Simulation summary

monoclinic Ba3Sb2P4 in P2_1 | DFT (r2SCAN) | mean atomic volume: 30.6 Å^3/atom
monoclinic Nb2SeO6 in C2/c | r²SCAN+rVV10 | mean atomic volume: 12.8 Å^3/atom